Computed values

Compound & System & Method & Result \\
\hline
gaseous PtF5 & - & PBE0-D3(BJ) & d_min(Pt-F), central atom to ligand 1.841 Å; longest platinum-fluorine distance from centre to ligand 1.855 Å; intrinsic atomic orbital (IAO) charge of the central Pt atom 2.20 e; q(Pt) of the central atom from Bader analysis 2.30 e \\
gaseous PtF6⁻ & doublet, anion of: platinum hexafluoride & ωB97X-D3(BJ) & shortest centre–ligand Pt–F bond distance 1.873 Å; maximum Pt–F distance (central atom to ligand) 1.924 Å; F-Pt-F bond angle (min.) 90 °; widest F–Pt–F angle 180 ° \\
gaseous PtF6 & name: platinum hexafluoride & ωB97X-D3(BJ) & shortest centre–ligand Pt–F bond distance 1.824 Å; maximum Pt–F distance (central atom to ligand) 1.853 Å; F-Pt-F bond angle (min.) 90 °; widest F–Pt–F angle 180 ° \\